Calculated properties

| Compound | Symmetry | Method | Frequency of the lowest Γ-point optical mode (negative values denote imaginary frequencies) [1/cm] |
|---|---|---|---|
| ordered AgIn₀.₅Ga₀.₅Te₂ | I4̄ | GGA-PBEsol | 30.68 |